Pd8AuZn2 (C2/m), (001) surface, 17.8 Å film | r2SCAN | DOS within ~0.2 eV of EF 0.779 states/eV per atom
Ta5Nb2, (101)-oriented film, parent-cubic {710} orientation, thickness of about 10 Å, with replacement of the outermost tantalum by tungsten | TM | DOS within ~0.2 eV of EF 1.038 states/eV per atom
Sc3Sb2S (P-3m1), (10-10) surface, 13.6 Å film | HSE06 | DOS within ~0.2 eV of EF 0.294 states/eV per atom
Hf3RhCo2Al3, (10-10)-oriented film, slab thickness of about 12 Å, indexed in the ordered cell, Hf atoms nearest the surface replaced with Ti | r2SCAN | DOS within ~0.2 eV of EF 0.719 states/eV per atom